r²SCAN+rVV10 run on Cs2In2Bi2O [No. 12] finished: number of electrons in occupied 6s states per Bi atom = 1.7, occupied Bi 6s band center relative to the valence band maximum = -10.28 eV, number of electrons in occupied 6p states per Bi atom = 3.7, occupied Bi 6p band center relative to the valence band maximum = -1.57 eV, number of electrons in occupied 2p states per O atom = 5.1, occupied O 2p band center relative to the valence band maximum = -2.93 eV
r²SCAN+rVV10 run on CoSc7I12 [No. 148] finished: number of electrons in occupied 3d states per Co atom = 7.8, occupied Co 3d band center relative to the valence band maximum = -1.83 eV, number of electrons in occupied 3d states per Sc atom = 1.8, occupied Sc 3d band center relative to the valence band maximum = -2.25 eV, number of electrons in occupied 5p states per I atom = 5.4, occupied I 5p band center relative to the valence band maximum = -3.87 eV
r²SCAN run on α-RbYW2O8 finished: number of electrons in occupied 2p states per O atom = 4.9, occupied O 2p band center relative to the valence band maximum = -1.99 eV
r²SCAN run on FePd12Ag3 [No. 123] finished: number of electrons in occupied 3d states per Fe atom = 6.3, occupied Fe 3d band centre relative to E_F = -4.08 eV, number of electrons in occupied 4d states per Pd atom = 9.3, occupied Pd 4d band centre relative to E_F = -2.45 eV, number of electrons in occupied 4d states per Ag atom = 9.8, occupied Ag 4d band centre relative to E_F = -4.30 eV
r²SCAN run on Y6Ru2Cu [No. 71] finished: number of electrons in occupied 4d states per Y atom = 2.0, occupied Y 4d band centre relative to E_F = -1.59 eV, number of electrons in occupied 4d states per Ru atom = 7.6, occupied Ru 4d band centre relative to E_F = -2.07 eV, number of electrons in occupied 3d states per Cu atom = 9.7, occupied Cu 3d band centre relative to E_F = -2.84 eV
r²SCAN+rVV10 run on C28H30O2S2 [No. 2] finished: number of electrons in occupied 2p states per C atom = 2.8, occupied C 2p band center relative to the valence band maximum = -5.44 eV, number of electrons in occupied 1s states per H atom = 0.7, occupied H 1s band center relative to the valence band maximum = -5.65 eV, number of electrons in occupied 2p states per O atom = 4.5, occupied O 2p band center relative to the valence band maximum = -4.48 eV
r²SCAN run on KTh2(PO4)3 [No. 15] finished: number of electrons in occupied 3p states per P atom = 1.0, occupied P 3p band center relative to the valence band maximum = -4.89 eV, number of electrons in occupied 2p states per O atom = 4.9, occupied O 2p band center relative to the valence band maximum = -2.56 eV
r²SCAN run on AgAsO3 [No. 148] finished: number of electrons in occupied 4d states per Ag atom = 9.9, occupied Ag 4d band center relative to the valence band maximum = -1.65 eV, number of electrons in occupied 4s states per As atom = 0.7, occupied As 4s band center relative to the valence band maximum = -10.50 eV, number of electrons in occupied 4p states per As atom = 1.2, occupied As 4p band center relative to the valence band maximum = -6.37 eV
r²SCAN run on Ba3Bi2(PO4)4 [No. 15] finished: number of electrons in occupied 5p states per Ba atom = 6.0, occupied Ba 5p band center relative to the valence band maximum = -9.93 eV, number of electrons in occupied 6s states per Bi atom = 1.8, occupied Bi 6s band center relative to the valence band maximum = -8.24 eV, number of electrons in occupied 6p states per Bi atom = 1.3, occupied Bi 6p band center relative to the valence band maximum = -4.02 eV
r²SCAN run on Y2IrPd [No. 123] finished: number of electrons in occupied 4d states per Y atom = 2.0, occupied Y 4d band centre relative to E_F = -2.75 eV, number of electrons in occupied 5d states per Ir atom = 8.1, occupied Ir 5d band centre relative to E_F = -2.55 eV, number of electrons in occupied 4d states per Pd atom = 9.3, occupied Pd 4d band centre relative to E_F = -3.50 eV
r²SCAN run on Rb2Zn2OS2 [No. 12] finished: number of electrons in occupied 3p states per S atom = 5.3, occupied S 3p band center relative to the valence band maximum = -1.85 eV
r²SCAN run on BiVO4 [Pbcn] finished: number of electrons in occupied 2p states per O atom = 4.8, occupied O 2p band center relative to the valence band maximum = -2.50 eV